Calculated properties

At the r2SCAN meta-GGA level, CaMg₂Pt (Cmcm, #63) shows a ρ_calc of 5.20 g/cm^3, a decomposition energy (negative if stable) of -9 meV atom⁻¹, a cohesive energy of 3.47 eV/atom and a total DOS at the Fermi energy of 0.55 per eV per atom.

According to r2SCAN meta-GGA, Mo₂PbS₆Zr (P6₃/mcm, #193) has a ρ_calc of 5.30 g/cm^3, a decomposition energy (negative if stable) of 23 meV atom⁻¹ and a cohesive energy of 4.85 eV/atom.

According to r2SCAN+U, RbBaNiF7 (Cc) has a ρ_calc of 4.45 g/cm^3 and a decomposition energy (negative if stable) of 88 meV atom⁻¹.

At the r2SCAN meta-GGA level, GaAlO3 (Pna21) shows a ρ_calc of 5.01 g/cm^3 and a decomposition energy (negative if stable) of 32 meV atom⁻¹.

According to r2SCAN+rVV10, GaI₂Li (P2₁/m, #11) has a ρ_calc of 3.80 g/cm^3, a decomposition energy (negative if stable) of 67 meV atom⁻¹ and a cohesive energy of 2.71 eV/atom.

According to r2SCAN meta-GGA, N₃WY (R3c, #161) has a ρ_calc of 8.55 g/cm^3 and a cohesive energy of 6.47 eV/atom.

At the r2SCAN+rVV10 level, Sr2MgMoO6 (I4/m) shows a ρ_calc of 5.34 g/cm^3, a decomposition energy (negative if stable) of -47 meV atom⁻¹ and a cohesive energy of 5.84 eV/atom.

At the r2SCAN+rVV10 level, zinc-blende AlAs shows a ρ_calc of 3.72 g/cm^3, a decomposition energy (negative if stable) of -608 meV atom⁻¹ and a cohesive energy of 4.01 eV/atom. When it is measured, the density is 3.76 g/cm³ (cubic, 300 K) and the cohesive energy is 178 kcal/mol.

At the r2SCAN+rVV10 level, Mg2Zr3 (P-3m1) shows a ρ_calc of 4.64 g/cm^3, a decomposition energy (negative if stable) of 64 meV atom⁻¹, a cohesive energy of 4.26 eV/atom and a total DOS at the Fermi energy of 0.90 per eV per atom.

At the r2SCAN meta-GGA level, PdPt₄Si (I4/mcm, #140) shows a ρ_calc of 17.12 g/cm^3, a decomposition energy (negative if stable) of 68 meV atom⁻¹, a cohesive energy of 5.60 eV/atom and a total DOS at the Fermi energy of 0.75 per eV per atom.

At the r2SCAN meta-GGA level, B₂Ir₃Y (C2/m, #12) shows a ρ_calc of 13.62 g/cm^3, a cohesive energy of 6.85 eV/atom and a total DOS at the Fermi energy of 0.411 per eV per atom.

According to r2SCAN meta-GGA, Zr2TlN (R-3m) has a ρ_calc of 9.34 g/cm^3, a decomposition energy (negative if stable) of 27 meV atom⁻¹, a cohesive energy of 5.65 eV/atom and a total DOS at the Fermi energy of 0.55 per eV per atom. When Zr2TlN (M2AX (211 MAX phase), P63/mmc) is measured, the density is 9.6 g/cm³ (theoretical density from lattice parameters).

According to r2SCAN meta-GGA, InNi₂Tb₂ (Cmmm, #65) has a ρ_calc of 8.99 g/cm^3, a decomposition energy (negative if stable) of -36 meV atom⁻¹ and a total DOS at the Fermi energy of 0.54 per eV per atom.

According to r2SCAN meta-GGA, BeCa₂Ir (P-3m1, #164) has a ρ_calc of 5.19 g/cm^3, a cohesive energy of 4.10 eV/atom and a total DOS at the Fermi energy of 0.55 per eV per atom.

At the r2SCAN meta-GGA level, MoPTc (P-62m, #189) shows a ρ_calc of 9.00 g/cm^3, a decomposition energy (negative if stable) of 71 meV atom⁻¹, a cohesive energy of 5.50 eV/atom and a total DOS at the Fermi energy of 0.69 per eV per atom.

At the DFT (PBE) level, Cu₂SiZr (Fm-3m, #225) shows a ρ_calc of 6.96 g/cm^3, a decomposition energy (negative if stable) of 353 meV atom⁻¹, a cohesive energy of 4.61 eV/atom and a total DOS at the Fermi energy of 0.42 per eV per atom.